When the (10$\bar{1}$0) facet of Rh$_{2}$Ga$_{2}$Ge in P$\bar{3}$m1 (7.2 Å thick film) is calculated with r²SCAN+D3(BJ)-ATM, the workfunction is 4.61 eV.
We ran optB88-vdW on the (110) facet of Pd$_{8}$Au$_{2}$Te in C2/m (11.6 Å thick film) and found that its workfunction is 5.21 eV.
We ran r²SCAN+SOC on the (110) facet of Ir$_{3}$PtGa$_{4}$ in P4/mmm (10.3 Å thick film) and found that its workfunction is 5.00 eV.
When the (10$\bar{1}$0) facet of Ti$_{3}$N in R$\bar{3}$c (5.9 Å thick film) is calculated with r²SCAN, the workfunction is 3.22 eV.
When the (010) surface of Hf2ZrCoCu2Al3 in Amm2 (22.3 Å film) is calculated with HSE06, the workfunction is 3.48 eV.
We ran PBEsol on the (100) surface of U2Co2In in P4/mbm (11.0 Å film) and found that its workfunction is 3.35 eV.
When a (001)-cut slab of Hf$_{2}$O (thickness ≈ 8 Å, Zr substituted for the outermost Hf) is calculated with HSE06, the workfunction is 3.17 eV.
When the (010) surface of Mg4La2IrRh in Amm2 (6.2 Å film) is calculated with r²SCAN+SOC, the workfunction is 3.27 eV.
When the (10-10) surface of RhZn2Al6 in P-62m (6.1 Å film) is calculated with PBEsol, the workfunction is 4.48 eV.
We ran PBEsol on the (100) surface of BaMg2AgZn in I4mm (4.6 Å film) and found that its workfunction is 2.90 eV.
When the (001) facet of TaNi$_{4}$P$_{2}$ in P4$_{2}$/mnm (5.2 Å thick film) is calculated with HSE06, the workfunction is 4.74 eV.
When the (010) facet of Nb$_{2}$CuSi$_{2}$ in Immm (12.9 Å thick film) is calculated with HSE03, the workfunction is 4.43 eV.
We ran HSE06 on the (100) surface of MoNi8 in I4/mmm (11.2 Å film) (remark: doubtful: the cells may be in different spin or electronic states, so their differences needn't come from the stated change) and found that its workfunction is 4.79 eV.
We ran HSE03 on the (100) facet of Sc$_{5}$GeTe$_{4}$ in I4/m (18.2 Å thick film) and found that its workfunction is 3.12 eV.
When the (110) facet of MgRhSb in F$\bar{4}$3m (8.7 Å thick film) is calculated with PBEsol, the workfunction is 4.15 eV.
We ran PBEsol on the (110) facet of Ru$_{2}$Pt$_{2}$NiAl$_{5}$ in P4/mmm (4.3 Å thick film) and found that its workfunction is 4.91 eV.
We ran LDA on the (100) facet of Np$_{2}$Rh$_{2}$In in P4/mbm (11.2 Å thick film) and found that its workfunction is 3.56 eV.
We ran r²SCAN+D3(BJ)-ATM+SOC on the (100) surface of Y5Bi4Se in I4/m (4.8 Å film) and found that its workfunction is 3.59 eV.
We ran vdW-DF2 on the (100) facet of LuVO$_{3}$ perovskite (11.1 Å thick film) and found that its workfunction is 3.75 eV.
We ran r²SCAN on the (010) facet of MnPt$_{2}$Zn$_{8}$ in Immm (3.5 Å thick film) (remark: not the ground state) and found that its workfunction is 4.23 eV.
When a (110)-cut slab of CaScAu$_{4}$ (thickness ≈ 10 Å, Cu substituted for the outermost Au) is calculated with vdW-DF, the workfunction is 2.74 eV.
We ran r²SCAN on the (110) facet of TiIrCuAl in F$\bar{4}$3m (4.3 Å thick film) and found that its workfunction is 4.35 eV.
When a (110)-cut slab of HfAuCuIn (thickness ≈ 9 Å, Ag substituted for the outermost Cu) is calculated with PBEsol, the workfunction is 4.67 eV.
We ran r²SCAN on the (10$\bar{1}$0) facet of MgSc$_{3}$In$_{2}$ in P$\bar{3}$m1 (8.6 Å thick film) and found that its workfunction is 3.67 eV.